First-principles data

α-quartz silicon(IV) oxide (P3221), Zn_Si center by r²SCAN (remark: this charge state isn't settled) -> QTAIM charge of the Zn atom with the defect in the +3 charge state 1.41 e, QTAIM charge of the Zn atom with the defect in the +2 charge state 1.36 e, QTAIM charge of the Zn atom with the defect in the 0 charge state 1.54 e
gas-phase DEA reaction TiCl4(CO) + e⁻ → TiCl3(CO) + Cl⁻ by r²SCAN-D4//ωB97X-D3(BJ) (remark: not checked against measurements) -> thermodynamic threshold energy at 0 K -0.03 eV
rocksalt-structured AlN with substitutional In at a cation fraction of 8.33%, stress-free, one quasi-random Al44In4N48 cell by GGA-PBEsol (remark: the same calculation in HSE06 missed its lab check) -> theoretical Eg (counting any defect levels) 3.9 eV
GaAs(110), with one OH on each top Ga and one H on each top As, etch step *Ga + *OH + HF(g) + H2O(g) → *Ga-F + H2O(g) + H2O(g) (HF turning OH into H2O, with H2O as the proton's relay), 1.35 nm² cell by r²SCAN+rVV10 (remark: the surface is metastable, as it has a lower form) -> ν_imag of the transition state (lower bound) 40 1/cm
elemental silicon-I, Sn_Si-N_i complex, charge 0, Cs symmetry, local vibrational mode: the 2nd highest of 3 by PBEsol at r²SCAN's lattice -> vibrational wavenumber in the harmonic approximation using a cell with 64 sites and a single k point 761 1/cm
clean Si(001)-2x1 with its in-plane lattice constant changed by +3.0%, reaction 2 P (top layer) → P2(g) + a dimer vacancy (desorption of a group V dimer) at the two atoms of one dimer (bare P and bare P), 2.51 nm² cell by RPBE//r²SCAN+rVV10 (remark: not checked against measurements; no saddle was found) -> ΔE‡ (from the start of the path) 3.84 eV, energetic span δE, max(Ej − Ei) with state j after state i, desorption included 4.01 eV
bare Ru(0001), surface Ru atom (bonded to 9 Ru, and to Cl of the adsorbate; level with the adsorbate-free surface's top heavy atom; one of 2 alike) beside intact adsorbed HfCl4, coverage 0.99 per nm² by RPBE ΔSCF on r²SCAN+rVV10 geometries (remark: its lab check passed, but had no case like this) -> binding energy Eb of the ruthenium 3d5/2 level with respect to the Fermi energy after calibration to one experimental line 279.79 eV, Ru 3d5/2 binding energy shift relative to the substrate peak -0.21 eV
single Ga adatom on a free-standing h-BN monolayer containing a single B vacancy, where it lands, in a periodic sheet of 71 atoms by HSE06+rVV10 on r²SCAN+rVV10 geometries -> highest occupied eigenvalue aligned to the electrostatic vacuum potential on the atom's side -6.43 eV, lowest unoccupied level relative to vacuum on the atom side -1.49 eV
SiH3OC(CH3)(CHC(CH3)(O)) adsorbed on Rh(111) by detailed balance with unit sticking on optB88-vdW//rev-vdW-DF2 (remark: the same calculation in rev-vdW-DF2 missed its lab check on binding energies; a lower, chelated state may have been missed; some starts fell apart, so it may be short-lived) -> lg(k_des/s⁻¹) at T = 200 °C -0.8, lg(k_des/s⁻¹) at T = 300 °C 2.6, lg(k_des/s⁻¹) at T = 400 °C 4.9
the gas-phase abstraction RhH(CO)4 + H → Rh(CO)4 + H2 by transition-state theory with Eckart tunneling on PW6B95-D3(BJ)//ωB97X-D3(BJ) (remark: not checked against measurements) -> log10 k at 100 °C (high-pressure limit, k in cm³ molecule⁻¹ s⁻¹) -10.3, log10 k at 200 °C (high-pressure limit, k in cm³ molecule⁻¹ s⁻¹) -10.3, log10 k at 300 °C (high-pressure limit, k in cm³ molecule⁻¹ s⁻¹) -10.2, log10 k at 400 °C (high-pressure limit, k in cm³ molecule⁻¹ s⁻¹) -10.2
bare cubic TaN(100), distorted, etch step *NH + HCl(g) → Cl (on 1 Ta) + *NH-H (HCl splitting its H-Cl bond; once the site has reacted with 1 HCl), 1.54 nm² cell by r²SCAN+rVV10 (remark: the ideal slab's distortion is peculiar to this cell) -> d(N–H) of the new bond in the product 1.02 angstrom
a-Al2O3 with a surface OH coverage of 7.2 per nm², reaction aniline → NHPh* + H* (by N-H scission), 1.11 nm² cell by optB88-vdW//r²SCAN+rVV10 (remark: r2SCAN+rVV10 missed its lab check on barriers; one patch of a glass that a learned potential made; other bonds change too; the slab has a lower form) -> barrier height measured from the adsorbed state 1.37 eV, energy of the transition state with respect to the separated reactants -0.15 eV
Li and B co-doped wurtzite ZnO (16.7% and 16.7% of cation sites, respectively), stress-free, one quasi-random Zn32Li8B8O48 cell, uniform polarization reversal through the layered hexagonal structure by r²SCAN+rVV10 -> transition-state cell volume normalized per cation site 20.50 Å^3, axial ratio c/a at the transition state 1.345, theoretical Eg (at the transition state) 1.7 eV
amorphous multicomponent oxide with In, Ga and Zn cations in a mole ratio of 2:2:1, O atom (bonded to 1 In, 1 Ga and 1 Zn; 2.04 Å from the defect) at interstitial H (charge +1; as a hydroxyl; nearest metals Zn at 2.4 Å, Zn at 2.4 Å, In at 2.7 Å, In at 3.4 Å and Ga at 3.5 Å) by r²SCAN (remark: not checked against measurements; a learned potential made the glass; without the cell's charged background, about 0.2 eV higher per unit of positive charge; with the core hole its sign may differ) -> initial-state O 1s core-level binding energy shift relative to the O average in the defect-free film -0.22 eV, initial-state O 1s core-level binding energy shift relative to the same atom in the defect-free structure 0.22 eV
amorphous multicomponent oxide with In, Ga and Zn cations in a mole ratio of 1:2:1, O atom (neighbours Ga at 1.85 Å (which has 4 O), Zn at 1.90 Å (4 O), Zn at 1.97 Å (5 O)), defect-free, quenched sample 3, 1 eV broadening, energy scale calibrated to ZnO's measured peak by LAK with a full core hole on r²SCAN geometries (remark: such values missed their lab check; a learned potential made the glass) -> oxygen K-edge XAS onset (0.25 Mb cross-section threshold) 532.01 eV, normalized first moment of the O K-edge XAS spectrum over 528–548 eV 538.46 eV, location of the 1st of 2 maxima in the O K-edge absorption cross-section 534.4 eV, energy position of oxygen K-edge XANES peak 2 of 2 539.9 eV
the gas-phase reaction TeH(iBu) → TeH + iBu by PBE0-D3(BJ) -> Te-C bond distance to the departing ligand in the reactant complex 2.161 angstrom, total Wiberg-Mayer bond order to the leaving ligand 0.98, relaxed force constant of the bond that breaks 195 N/m, Bader charge of the leaving ligand in the reactant -0.16 e, De (frozen fragment geometries) 280 kJ mol⁻¹